Simulation summary

crystal  system  theory  remark  O 1s binding energy shift in the initial-state approximation, relative to the O mean in the pristine film [eV]  initial-state chemical shift of the O 1s XPS binding energy from the same atom's defect-free value [eV]
InGaZnO₄ in the amorphous state  O atom (bonded to 2 In and 1 Ga; to 2 In and 2 Ga without the defect; 3.30 Å from the defect) at an O vacancy holding two H (charge 0; as two H on metals; the missing O was bonded to 1 Ga and 3 Zn; nearest metals Zn at 1.7 Å, Zn at 1.9 Å, Zn at 2.5 Å, Ga at 3.1 Å and In at 3.4 Å)  r2SCAN  not checked against measurements; a learned potential made the glass; with the core hole its sign may differ  -0.31  -0.23
Ga-Zn-O in the amorphous phase (Ga:Zn at. ratio 1:2)  O atom (bonded to 4 Zn; 2.78 Å from the defect) at interstitial H (charge -1; as H on metal; nearest metals Zn at 1.7 Å, Zn at 1.7 Å, Zn at 2.8 Å, Ga at 2.8 Å and Zn at 3.1 Å)  r2SCAN  not checked against measurements; a learned potential made the glass; usually not the lowest form at this charge; without the cell's charged background, about 0.2 eV higher per unit of positive charge; with the core hole its sign may differ  -0.17  -0.10
In₂O₃ in the amorphous state  O atom (bonded to 4 In; 2.66 Å from the defect) at an O vacancy (charge 0; the missing O was bonded to 4 In; nearest metals In at 1.6 Å, In at 2.1 Å, In at 2.1 Å and In at 2.7 Å)  r2SCAN  not checked against measurements; a learned potential made the glass; it may ionize in a larger cell; with the core hole its sign may differ  0.38  0.24
In-Zn-O in the amorphous phase (In:Zn at. ratio 1:3)  O atom (bonded to 2 In and 2 Zn; 2.88 Å from the defect) at an O vacancy holding one H (charge +1; as H on metal; the missing O was bonded to 2 In and 2 Zn; nearest metals In at 2.1 Å, Zn at 2.2 Å, In at 2.5 Å, Zn at 2.7 Å and Zn at 2.7 Å)  r2SCAN  not checked against measurements; a learned potential made the glass; without the cell's charged background, about 0.2 eV higher per unit of positive charge; with the core hole its sign may differ  0.23  0.18
Ga-Zn-O in the amorphous phase (Ga:Zn at. ratio 5:1)  O atom (bonded to 3 Ga; 2.54 Å from the defect) at interstitial H (charge +1; as a hydroxyl; nearest metals Ga at 2.3 Å, Ga at 2.4 Å, Ga at 2.5 Å, Ga at 2.5 Å and Ga at 3.1 Å)  r2SCAN  not checked against measurements; a learned potential made the glass; without the cell's charged background, about 0.2 eV higher per unit of positive charge; with the core hole its sign may differ  -0.29  -0.56
amorphous In-Ga-Zn oxide (In:Ga:Zn = 2:1:1)  O atom (bonded to 3 In; 3.00 Å from the defect) at an O vacancy holding one H (charge -1; as H on metal; the missing O was bonded to 4 In; nearest metals In at 1.9 Å, In at 2.4 Å, In at 2.7 Å, In at 2.9 Å and In at 3.5 Å)  r2SCAN  not checked against measurements; a learned potential made the glass; it may ionize in a larger cell; metals trap two of the electrons, and in HSE06 such forms are almost never as stable as charge +1; without the cell's charged background, about 0.2 eV higher per unit of positive charge; with the core hole its sign may differ  -0.30  0.06
amorphous oxide with a metal composition of In:Ga:Zn = 1:3:6  O atom (bonded to 2 Ga and 2 Zn; 2.78 Å from the defect) at interstitial H (charge -1; as a hydroxyl; nearest metals Zn at 2.5 Å, Zn at 2.6 Å, Zn at 2.7 Å, Ga at 2.8 Å and Ga at 2.8 Å)  r2SCAN  not checked against measurements; a learned potential made the glass; metals trap two of the electrons, and in HSE06 such forms are almost never as stable as charge +1; without the cell's charged background, about 0.2 eV higher per unit of positive charge; with the core hole its sign may differ  0.69  0.05
amorphous oxide with a metal composition of In:Ga:Zn = 5:1:6  O atom (bonded to 2 In and 1 Zn; 3.26 Å from the defect) at an O vacancy (charge 0; the missing O was bonded to 1 In and 3 Zn; nearest metals In at 1.5 Å, Zn at 1.8 Å, Zn at 1.9 Å, Zn at 2.6 Å and Zn at 3.0 Å)  r2SCAN  not checked against measurements; a learned potential made the glass; with the core hole its sign may differ  -0.67  0.02
In-Ga-O in the amorphous phase (In:Ga at. ratio 1:5)  O atom (bonded to 3 Ga; 2.59 Å from the defect) at an O vacancy holding one H (charge +1; as H on metal; the missing O was bonded to 3 Ga; nearest metals Ga at 1.9 Å, Ga at 2.1 Å, Ga at 2.3 Å, In at 3.0 Å and Ga at 3.4 Å)  r2SCAN  not checked against measurements; a learned potential made the glass; without the cell's charged background, about 0.2 eV higher per unit of positive charge; with the core hole its sign may differ  0.14  0.30
amorphous oxide with a metal composition of In:Ga:Zn = 1:1:2  O atom (bonded to 2 In and 2 Zn; 3.59 Å from the defect) at an O vacancy (charge 0; the missing O was bonded to 2 In and 2 Zn; nearest metals Zn at 1.7 Å, In at 2.0 Å, In at 2.1 Å, Zn at 2.4 Å and In at 3.2 Å)  r2SCAN  not checked against measurements; a learned potential made the glass; with the core hole its sign may differ  -0.21  -0.03
amorphous oxide with a metal composition of In:Ga:Zn = 4:2:3  O atom (bonded to 2 In and 2 Ga; 3.20 Å from the defect) at an O vacancy holding one H (charge -1; as H on metal; the missing O was bonded to 1 In, 1 Ga and 2 Zn; nearest metals In at 1.4 Å, In at 2.1 Å, In at 2.1 Å, Zn at 3.0 Å and Ga at 3.4 Å)  r2SCAN  not checked against measurements; a learned potential made the glass; metals trap two of the electrons, and in HSE06 such forms are almost never as stable as charge +1; without the cell's charged background, about 0.2 eV higher per unit of positive charge; with the core hole its sign may differ  -0.38  0.04
amorphous oxide with a metal composition of In:Ga:Zn = 1:2:1  O atom (bonded to 2 In and 1 Ga; 3.56 Å from the defect) at an O vacancy holding two H (charge 0; as two H on metals; the missing O was bonded to 1 Ga and 3 Zn; nearest metals Zn at 1.7 Å, Zn at 1.9 Å, Zn at 1.9 Å, Ga at 2.4 Å and In at 3.5 Å)  r2SCAN  not checked against measurements; a learned potential made the glass; includes a lasting rearrangement of the glass; with the core hole its sign may differ  -0.18  0.13
amorphous oxide with a metal composition of In:Ga:Zn = 3:1:2  O atom (bonded to 3 In and 1 Zn; 3.46 Å from the defect) at an O vacancy holding one H (charge +1; as H on metal; the missing O was bonded to 4 In; nearest metals In at 2.0 Å, In at 2.3 Å, In at 2.4 Å, In at 2.4 Å and In at 3.4 Å)  r2SCAN  not checked against measurements; a learned potential made the glass; the structure isn't a minimum in HSE06; includes a lasting rearrangement of the glass; without the cell's charged background, about 0.2 eV higher per unit of positive charge; with the core hole its sign may differ  0.08  0.06
amorphous Ga-Zn oxide (Ga:Zn = 1:1)  O atom (bonded to 3 Ga; to 3 Ga and 1 Zn without the defect; 3.89 Å from the defect) at an O vacancy (charge +2; the missing O was bonded to 1 Ga and 3 Zn; nearest metals Ga at 2.1 Å, Zn at 2.2 Å, Zn at 2.2 Å, Zn at 2.2 Å and Ga at 3.0 Å)  r2SCAN  not checked against measurements; a learned potential made the glass; includes a lasting rearrangement of the glass; without the cell's charged background, about 0.2 eV higher per unit of positive charge; with the core hole its sign may differ  0.12  -0.23
In-Zn-O in the amorphous phase (In:Zn at. ratio 2:1)  O atom (bonded to 3 In and 1 Zn; 3.87 Å from the defect) at interstitial H (charge -1; as H on metal; nearest metals Zn at 1.7 Å, In at 2.0 Å, Zn at 2.7 Å, In at 2.8 Å and In at 3.2 Å)  r2SCAN  not checked against measurements; a learned potential made the glass; usually not the lowest form at this charge; without the cell's charged background, about 0.2 eV higher per unit of positive charge; with the core hole its sign may differ  -0.22  0.16
In-Ga-O in the amorphous phase (In:Ga at. ratio 1:1)  O atom (bonded to 3 Ga; 2.46 Å from the defect) at an O vacancy holding one H (charge +1; as H on metal; the missing O was bonded to 2 In and 2 Ga; nearest metals In at 2.2 Å, Ga at 2.4 Å, Ga at 2.4 Å, In at 2.8 Å and Ga at 3.4 Å)  r2SCAN  not checked against measurements; a learned potential made the glass; without the cell's charged background, about 0.2 eV higher per unit of positive charge; with the core hole its sign may differ  0.07  -0.01
amorphous oxide with a metal composition of In:Ga:Zn = 2:1:3  O atom (bonded to 3 In and 1 Zn; 2.80 Å from the defect) at an O vacancy (charge +2; the missing O was bonded to 2 In and 1 Zn; nearest metals Zn at 2.1 Å, In at 2.2 Å, In at 2.3 Å, In at 3.3 Å and Zn at 3.5 Å)  r2SCAN  not checked against measurements; a learned potential made the glass; without the cell's charged background, about 0.2 eV higher per unit of positive charge; with the core hole its sign may differ  0.07  0.27
amorphous In-Ga-Zn oxide (In:Ga:Zn = 2:1:2)  O atom (bonded to 2 In, 1 Ga and 1 Zn; 2.87 Å from the defect) at interstitial H (charge +1; as a hydroxyl; nearest metals Ga at 2.3 Å, Zn at 2.5 Å, In at 2.5 Å, Ga at 2.6 Å and Zn at 2.9 Å)  r2SCAN  not checked against measurements; a learned potential made the glass; without the cell's charged background, about 0.2 eV higher per unit of positive charge; with the core hole its sign may differ  0.48  0.08
amorphous In-Ga oxide (In:Ga = 3:1)  O atom (bonded to 4 In; 3.51 Å from the defect) at interstitial H (charge -1; as a hydroxyl; nearest metals In at 2.6 Å, In at 2.7 Å, In at 2.8 Å, In at 2.9 Å and In at 3.1 Å)  r2SCAN  not checked against measurements; a learned potential made the glass; it may ionize in a larger cell; metals trap two of the electrons, and in HSE06 such forms are almost never as stable as charge +1; without the cell's charged background, about 0.2 eV higher per unit of positive charge; with the core hole its sign may differ  0.36  0.08
amorphous In-Ga oxide (In:Ga = 1:2)  O atom (bonded to 1 In and 2 Ga; 2.90 Å from the defect) at an O vacancy (charge 0; the missing O was bonded to 2 In and 2 Ga; nearest metals Ga at 1.8 Å, In at 1.8 Å, Ga at 2.2 Å, In at 2.8 Å and Ga at 3.5 Å)  r2SCAN  not checked against measurements; a learned potential made the glass; includes a lasting rearrangement of the glass; with the core hole its sign may differ  -0.02  0.39
amorphous oxide with a metal composition of In:Ga:Zn = 1:3:2  O atom (bonded to 2 Ga and 1 Zn; 2.67 Å from the defect) at interstitial H (charge -1; as a hydroxyl; nearest metals Zn at 2.4 Å, Zn at 2.5 Å, Zn at 2.8 Å, In at 2.9 Å and Ga at 2.9 Å)  r2SCAN  not checked against measurements; a learned potential made the glass; metals trap two of the electrons, and in HSE06 such forms are almost never as stable as charge +1; without the cell's charged background, about 0.2 eV higher per unit of positive charge; with the core hole its sign may differ  -0.28  -0.25
amorphous oxide with a metal composition of In:Ga:Zn = 5:1:3  O atom (bonded to 2 In and 2 Zn; 2.58 Å from the defect) at interstitial H (charge -1; as H on metal; nearest metals Zn at 1.6 Å, Zn at 1.7 Å, Zn at 2.9 Å, In at 2.9 Å and Ga at 3.0 Å)  r2SCAN  not checked against measurements; a learned potential made the glass; usually not the lowest form at this charge; without the cell's charged background, about 0.2 eV higher per unit of positive charge; with the core hole its sign may differ  0.18  0.07